DFT results

Ag2F5 (P-1), at a temperature of 300 K | r²SCAN | median heat-carrier speed in the most thermally conductive direction 1.4 km/s | median heat-carrier lifetime in the most thermally conductive direction 2.0 ps
ZnAlBS4 (I-4) | r²SCAN | mean phonon frequency ⟨ω⟩ for Zn atoms 150 cm⁻¹ | mean phonon frequency ⟨ω⟩ for Al atoms 334 cm⁻¹ | mean phonon frequency ⟨ω⟩ for B atoms 586 cm⁻¹ | mean phonon frequency ⟨ω⟩ for S atoms 287 cm⁻¹
AuCsCl4 (C2/c), hole-type charge carriers | r²SCAN with spin–orbit coupling | absolute Seebeck coefficient S(T = 600 K) at doping level N = 1e+18 cm⁻³ 778 μV/K | absolute Seebeck coefficient S(T = 600 K) at doping level N = 1e+19 cm⁻³ 580 μV/K | absolute Seebeck coefficient S(T = 600 K) at doping level N = 1e+20 cm⁻³ 382 μV/K | absolute Seebeck coefficient S(T = 600 K) at doping level N = 1e+21 cm⁻³ 184 μV/K
ordered Hg0.4Cd0.6Se0.2S0.8 (I-4m2), mobile electrons | r²SCAN with spin–orbit coupling (remark: The undoped crystal's own electrons and holes change the coefficient by 10 μV/K or more up to 10¹⁸ per cm³ at 900 K, and the second set's often at heavier doping and lower temperature too. Those values hang on the gap, and on giving electrons and holes the same relaxation time. r2SCAN usually makes a gap too narrow. HSE06 gives these bands a gap of 0.99 eV) | absolute Seebeck coefficient S(T = 300 K) at doping level N = 1e+18 cm⁻³ -188 μV/K | absolute Seebeck coefficient S(T = 300 K) at doping level N = 1e+19 cm⁻³ -63 μV/K
LiVO5Te (P2_12_12_1) | r²SCAN | ε_s 16.1
ordered Ba0.5Sr0.5As2 (Pm), at a temperature of 600 K | r²SCAN+rVV10 (remark: metallic, and in good metals electrons carry most of the heat; the lattice part leaves out scattering by electrons, so may be too high) | lattice thermal conductivity κ_L in the a direction 1.0 W m⁻¹ K⁻¹ | κ_L,b 2.1 W m⁻¹ K⁻¹ | lattice thermal conductivity along the c axis 0.71 W m⁻¹ K⁻¹
Bi2AgSe3Cl (P2_1/m), hole-type charge carriers | r²SCAN with spin–orbit coupling (remark: The undoped crystal's own electrons and holes change the coefficient by 10 μV/K or more up to 10¹⁸ per cm³ at 600 K and up to 10¹⁹ at 900 K, and the second set's often at heavier doping and lower temperature too. Those values hang on the gap, and on giving electrons and holes the same relaxation time. r2SCAN usually makes a gap too narrow. HSE06 gives these bands a gap of 0.81 eV) | absolute Seebeck coefficient S(T = 300 K) at doping level N = 1e+18 cm⁻³ 629 μV/K | absolute Seebeck coefficient S(T = 300 K) at doping level N = 1e+19 cm⁻³ 432 μV/K | absolute Seebeck coefficient S(T = 300 K) at doping level N = 1e+20 cm⁻³ 240 μV/K | absolute Seebeck coefficient S(T = 300 K) at doping level N = 1e+21 cm⁻³ 76 μV/K
ordered Mg0.5Hg0.5SiAs2 (I-4) | r²SCAN | average volume per atom 23.7 Å³ per atom